PBEsol predicts that the (11-20) face of Ca<sub>2</sub>NH (calcium nitride hydride) [R-3m] (14.1 Å slab) has a conduction band minimum below the vacuum level of 1.54 eV.
r²SCAN+rVV10 gives the (10-10) face of MgCuAs [P6<sub>3</sub>mc] (7.1 Å slab) a conduction band minimum below the vacuum level of 4.27 eV.